Computed values

| Crystal | Symmetry | System | Method | Remark | Result |
|---|---|---|---|---|---|
| Al17BeFe9 (101) surface | I4mm, No. 107 | - | r2SCAN | - | surface energy 1.68 J/m² |
| Fe3PS6 | Cm, No. 8 | - | r2SCAN+rVV10 | - | gain of the lowest order found, collinear or not, over the try's own 28.4 meV per magnetic atom; gain of a non-collinear order with the crystal held 12.7 meV per magnetic atom; angle between the nearest spins that lie on no one line 121 °; gain of a non-collinear order over the lowest collinear one 28.4 meV per magnetic atom; gain of a non-coplanar order over the lowest flat or collinear one 0.0 meV per magnetic atom; magnetisation with spins free to turn 0.00 T |
| Mg3In4Te9 | C2 | - | HSE06 | - | calculated least direct gap 1.82 eV |
| MnO4V | Imma, No. 74 | - | a test of r2SCAN+U's magnetic order (no splitting calculated) | - | mean altermagnetic splitting in HSE06 0.000 eV |
| AgF3Rb | Pm-3m, No. 221 | double counting: following, kelvin: 600 | PBEsol+DMFT at 600 K, paramagnetic | - | paramagnet's gap by DMFT 2.3 eV; paramagnet's largest lasting local moment along one axis by DMFT 0.90 μB; largest instantaneous local moment along one axis by DMFT 0.95 μB |
| Ca2OSe | P-1, No. 2 | - | r2SCAN | - | energy of formation -2.68 eV per atom |
| La2O4Si | P21/c, No. 14 | - | r2SCAN | - | volume 17.1 Å³ per atom |
| B6S | Pbcm, No. 57 | - | r2SCAN+rVV10 | - | energy of formation -0.30 eV per atom |
| Hg2Cd3SeS4 | I-4m2 | - | HSE06 | - | calculated least direct gap 1.04 eV |
| Ni4SiSr | P21/m, No. 11 | - | r2SCAN | the magnetic order is undecided | largest atomic moment 0.34 μB; magnetisation 0.00 T; size of the spin polarisation at Fermi level 0.00 %; lead of parallel spins over the best other order -1 meV per magnetic atom |
| CaS2Si3 | R-3m, No. 166 | - | r2SCAN | - | volume 22.0 Å³ per atom |
| MoO5Si | P21, No. 4 | - | r2SCAN+rVV10 | - | volume 13.7 Å³ per atom |